Calculated properties

C3Nb5Se6Ta (Cm) | HSE06+D3(BJ) | calculated E_g: 0.00 eV
HfSn2 (Cmcm), +4.5% shear strain between [001] and [010] | r2SCAN | calculated E_g: 0.00 eV
CuSc2Ti (P4/mmm), -1.5% uniaxial strain along [001] | rSCAN | calculated E_g: 0.00 eV
stillwellite-type strontium borophosphate (P3_221) | HSE06 | calculated E_g: 7.46 eV